| Compound | Symmetry | System | Method | Result |
|---|---|---|---|---|
| tetragonal Ti4RuAu | P4/mmm | uniaxial strain ε = +3.6% along [001] | MS-PBEl | near-Fermi-level density of states (DOS, window half-width ≈ 0.2 eV) 0.549 states/eV per atom |
| orthorhombic Nb11Ta | Cmmm | under 9 GPa pressure | HSE06 | theoretical E_g 0.00 eV |